In8TeSSe6 [No. 8], neutral Te interstitial (Te_{i}), 32-atom cell, from the pure elements | PBE+D3 (remark: doubtful: it includes the strain energy of another functional's geometry) | formation energy E_f: 1.42 eV
Ru5Pt3 [No. 25], neutral missing Ru atom (v_{Ru}) (site 4 of 5), 32-atom cell, Pt-rich | PBE | formation energy E_f: 1.67 eV
InAl2Sb3 [No. 119], neutral interstitial H (H_{i}), 30-atom cell, from the pure elements | r2SCAN | formation energy E_f: 1.55 eV
Pd3AuSn2 [P-3m1], neutral Pd vacancy (14-fold site), 36-atom cell, from the pure elements | PBEsol | formation energy E_f: 0.80 eV